Simulation summary

DFT (PBEsol) run on Ga2Al4N3As3 (Cm), -2% uniaxial strain along [010] finished: density of states within about 0.4 eV of the Fermi level = 0.138 states/eV per atom, energy relative to the unstrained cell = 2.487 meV/atom, uniaxial stress, positive in tension = -2.307 GPa
vdW-DF3-opt2 run on Cu4Al (P2_13) (remark: doubtful) finished: density of states within about 0.4 eV of the Fermi level = 0.305 states/eV per atom
DFT (PBEsol) run on Co3PdTe8 (C2/m), uniaxial strain ε = +1.6% along [010] finished: density of states within about 0.4 eV of the Fermi level = 0.537 states/eV per atom, energy relative to the unstrained cell = 1.201 meV/atom, uniaxial stress, positive in tension = 1.097 GPa
DFT (PBEsol) run on BaPd4O8 (R-3m), on the lattice of BaNi4O8 (remark: doubtful: the cells may differ in a second way, such as a distortion that only some of them made, so their differences needn't come from the stated change) finished: density of states within about 0.4 eV of the Fermi level = 0.621 states/eV per atom
DFT (PBEsol) run on MnFe8Pt2Pd (Amm2), strained +2.25% in shear between [001] and [010] (remark: not the ground state; doubtful: the cells may differ in a second way, such as a distortion that only some of them made, so their differences needn't come from the stated change) finished: density of states within about 0.4 eV of the Fermi level = 1.229 states/eV per atom
DFT-LDA run on CrWN2 (Cm) finished: density of states within about 0.4 eV of the Fermi level = 0.557 states/eV per atom, largest spin moment on one atom = 1.900 μB
DFT (PBEsol) run on CrBi4Te7 (C2/m), -1.6% equibiaxial strain in (010) finished: density of states within about 0.4 eV of the Fermi level = 0.279 states/eV per atom, spin polarisation near the Fermi level = 47.19 %, largest spin moment on one atom = 3.481 μB, energy relative to the unstrained cell = 3.120 meV/atom, mean in-plane stress, positive in tension = -0.976 GPa
r2SCAN meta-GGA run on VAu2 (Cmcm), -0.5% equibiaxial strain in (001) finished: density of states within about 0.4 eV of the Fermi level = 0.618 states/eV per atom, largest spin moment on one atom = 2.138 μB
r2SCAN+rVV10 run on Ge3Bi2Te6 (R3m), uniaxially strained by +1.5% along [11-20], zero transverse strain finished: density of states within about 0.4 eV of the Fermi level = 0.223 states/eV per atom, energy relative to the unstrained cell = 1.456 meV/atom, uniaxial stress, positive in tension = 1.025 GPa
r2SCAN+D3(BJ) run on NbW3S3Se5 (P3m1), -2% equibiaxial strain in (0001) finished: density of states within about 0.4 eV of the Fermi level = 0.260 states/eV per atom, energy relative to the unstrained cell = 13.41 meV/atom, mean in-plane stress, positive in tension = -5.391 GPa
r2SCAN meta-GGA run on TaW2 (P6_3/mmc) finished: density of states within about 0.4 eV of the Fermi level = 0.749 states/eV per atom
rev-vdW-DF2 run on Ni2Se3S (C2/m) finished: density of states within about 0.4 eV of the Fermi level = 0.502 states/eV per atom